{"formula": "Ba2Cu2AsSbF2", "sg": "P4mm", "case": "+2.4% biaxial strain in the (001) plane, other dimensions held", "xc": "r2SCAN meta-GGA", "density of states within about 0.2 eV of the Fermi energy [states/eV per atom]": 0.356, "mean in-plane stress (negative in compression) [GPa]": 3.024}
{"formula": "SrCoPdO6", "sg": "P312", "case": "on the lattice of SrRhPdO6", "xc": "DFT (PBEsol)", "density of states within about 0.2 eV of the Fermi energy [states/eV per atom]": 0.552, "spin polarization around the Fermi energy [%]": -67.69, "max. atomic spin moment m_s [μ_B]": 1.216}
{"formula": "trigonal MoTiSe2Te2", "sg": "P3m1, trigonal", "case": "biaxially strained by +2.4% in the (0001) plane", "xc": "r2SCAN meta-GGA", "remark": "doubtful: the average over energy may be far from the value at the Fermi level itself, and can even change the other way", "density of states within about 0.2 eV of the Fermi energy [states/eV per atom]": 0.320}
{"formula": "HfFeNi6", "sg": "P4/mmm", "case": "+2% uniaxial strain along [001]", "xc": "AM05", "density of states within about 0.2 eV of the Fermi energy [states/eV per atom]": 0.569, "spin polarization around the Fermi energy [%]": -30.63, "max. atomic spin moment m_s [μ_B]": 2.985}